First-principles data

According to PBEsol on r2SCAN+rVV10 geometries, a shorted FeCAP made of (001)-oriented Pca21 Hf<sub>0.5</sub>Zr<sub>0.5</sub>O<sub>2</sub> and Mo(110) electrodes (8 cation planes thick, ordered alloy, bcc Mo strained to fit the film, abrupt single-domain model, polarization counted from cubic fluorite, with Ti in place of all the outermost cations at its top interface, polarized toward the top interface) (remark: not checked against measurements) has a top-contact Schottky barrier for electrons minus that of the stoichiometric contact of 0.53 eV.

According to optB88-vdW//r2SCAN+rVV10, the reaction O-[C3H9Si]* + RuCpEt(CO)2 → O-Ru(C5H5)(CO)2* + [C3H9Si]Et (RuCpEt(CO)2 = dicarbonyl(cyclopentadienyl)(ethyl)ruthenium) at a full inhibitor layer of (dimethylamino)trimethylsilane (bound by SiMe3(NMe2) + H* → SiC3H9* + C2H7N; 0.7 per nm²) on SiOCH model surface of methylated a-SiO<sub>2</sub> (2.8 Si-CH<sub>3</sub>/nm², 1.4 OH/nm²) (1.45 nm² periodic slab model) (remark: not checked against measurements; a spectator ligand has slipped on or left its metal; one patch of a glass that a learned potential made; the slab may have a lower form) has an E(adsorbed products) − E(separated reactants) of 1.38 eV and a reaction energy including product desorption, relative to the separated reactants of 2.32 eV.

According to RPBE, S replacing Al at the (211) twin in θ CuAl<sub>2</sub> (solute concentration at the boundary of 1 atom/0.74 nm²) (remark: not checked against measurements) has a ΔW<sub>sep</sub> per solute atom (Rice-Wang), solute at the most stable site of either fracture surface, negative for embrittlement of -1.73 eV.

At the r2SCAN+rVV10 on rescaled rev-vdW-DF2 geometries level, a single Sn-for-Al substitution in the surface plane of CoAl(110) with mixed Al/Co termination (remark: the same calculation in rev-vdW-DF2 missed its lab check on pure metals; the slab may have a lower magnetic state; run without spin, though it may be magnetic) shows an energy change on replacing one aluminum atom with tin (source: solid α-tin, sink: solid aluminum) of -0.07 eV and a seg. energy (ref. like site at depth 4.1 Å, negative favors this site) of -2.19 eV.

According to detailed balance with unit sticking on rev-vdW-DF2, CH<sub>3</sub>Cl/Mo(110) (remark: this method missed its lab check on binding energies) has a log10 of the desorption rate constant in s⁻¹ at 200 °C of 8.4, a log10 of the desorption rate constant in s⁻¹ at 300 °C of 9.6 and a log10 of the desorption rate constant in s⁻¹ at 400 °C of 10.3.

According to LAK on r2SCAN geometries, a Ga atom (bonded to 4 O at 1.83 to 1.88 Å) in amorphous In-Ga-Zn oxide (In:Ga:Zn = 1:1:2) (defect-free, quenched sample 5) (remark: such values missed their lab check; a learned potential made the glass) has a C_Q(⁷¹Ga) of -9.3 MHz.

According to ωB97M-V//ωB97X-D3(BJ), the gas-phase dissociation InF3⁻ → InF2⁻ + F (remark: not checked against measurements) has a 0 K dissociation energy of 3.66 eV.

At the r2SCAN+rVV10 level, one Mg atom on free-standing pristine monolayer GaSe (at the transition state for passing through) shows an out-of-plane distance from the centre plane of the sheet of 0.08 Å, a Q<sub>B</sub>(Mg) of 1.44 e, a Hirshfeld spin population of Mg, N↑ − N↓ of 0.00 Bohr magnetons, a total magnetisation of 0 Bohr magnetons, a minimum Mg–Ga distance of 2.51 Å and a minimum Mg–Se distance of 2.66 Å.

At the transition-state theory on optB88-vdW//r2SCAN+rVV10 level, the reaction O-[C4H12NSi]* + HfCl4 → O-HfCl3* + [C4H12NSi]Cl at a full inhibitor layer of bis(dimethylamino)dimethylsilane (bound by SiMe2(NMe2)2 + H* → SiC4H12N* + C2H7N; 1.7 per nm²) on amorphous HfO2 with 6.7 OH per nm² (1.19 nm² cell, gas at 10 Pa) (remark: not checked against measurements; an unconfirmed saddle; one patch of a glass that a learned potential made; with estimated vibrations) shows a lg(k/s⁻¹) for the reaction starting from the adsorbed state, 250 °C of -15.3.

According to r²SCAN, Si in Fd-3m (in compression along [100], other stresses relaxed) has a (V − V<sub>0</sub>)/V<sub>0</sub> at 12% strain in compression of -4.8 %, a (V − V<sub>0</sub>)/V<sub>0</sub> at 14% strain in compression of -5.5 %, a (V − V<sub>0</sub>)/V<sub>0</sub> at 16% strain in compression of -6.2 %, a (V − V<sub>0</sub>)/V<sub>0</sub> at 18% strain in compression of -6.9 %, a (V − V<sub>0</sub>)/V<sub>0</sub> at 20% strain in compression of -7.7 % and a (V − V<sub>0</sub>)/V<sub>0</sub> at 22% strain in compression of -8.6 %.

At the BEEF-vdW on rev-vdW-DF2 geometries level, an ordered monolayer of the carboxylic acid C9H18O2 (R-COOH → RCOO* + ½ H2, R = octyl) on unmodified silver (111) (coverage 4.63 molecules nm⁻², 1 per surface cell) (remark: not checked against measurements) shows a monolayer formation energy per molecule from the uncoated substrate and the vapor (negative values favorable) of -0.48 eV and a work function of the bare surface of 4.65 eV.

At the r²SCAN level, an O atom (bonded to 3 In; 3.92 Å from the defect) at an O vacancy holding one H (charge -1; as H on metal; the missing O was bonded to 2 In and 1 Ga; nearest metals Ga at 1.7 Å, In at 1.8 Å, In at 2.2 Å, Ga at 3.3 Å and Zn at 3.5 Å) in amorphous InGaZnO<sub>4</sub> generated with a cooling rate of 3 K/ps (remark: such values missed their lab check; a learned potential made the glass; it may ionize in a larger cell; metals trap two of the electrons, and in HSE06 such forms are almost never as stable as charge +1) shows an electric quadrupole coupling constant C_Q of the O-17 nucleus of 4.05 MHz and an EFG asymmetry parameter η of 0.50.

At the rev-vdW-DF2 level, the reaction PH* → H* + P* on Si-terminated hexagonal MoSi2(10-11) (remark: not checked against measurements) shows a ΔE<sub>r</sub> (each adsorbed species calculated separately) of -0.69 eV.

At the HISS level, a Si vacancy near the interface of SiO2 on Si(001) (model 3) (0.6 Å into the Si from interface 2, at a site bonded to 2 O + 2 Si, Fermi level at the VBM of Si, against Si) (remark: one site in one model; includes a wider rearrangement of the stack; not converged with the cell's size; not checked against measurements) shows a ΔH<sub>f</sub> (q = +2) of 3.13 eV, a ΔH<sub>f</sub> (q = +1) of 2.17 eV, a ΔH<sub>f</sub> (q = 0) of 2.60 eV, a ΔH<sub>f</sub> (q = -1) of 4.77 eV and a ΔH<sub>f</sub> (q = -2) of 6.19 eV.

At the PBEsol on HSE06 geometries level, interstitial Ti in 4H-SiC in P63mc (4H polytype, charge +2, spin 1, about C3v symmetry, nucleus: Si with 4 C at 1.78 to 2.05 Å and 1 Ti at 2.22 Å, 2.22 Å from the atom with the most spin, mean of 3 alike) shows a net spin within the atom's Voronoi cell of 0.057 electrons.

At the DD-PBE0 on HSE06 geometries level, interstitial C in β-Si3N4 in P63/m (charge -1, spin 1/2, about Cs symmetry, nucleus: Si with 3 N at 1.72 to 1.74 Å and 1 C at 1.85 Å, 2.52 Å from the atom with the most spin, mean of 2 alike) (remark: the isotropic part lacks core polarization) shows an A<sub>iso</sub>(²⁹Si) of -98.4 MHz and a silicon-29 dipolar hyperfine coupling constant (A∥ − A<sub>iso</sub>)/2 of -4.99 MHz.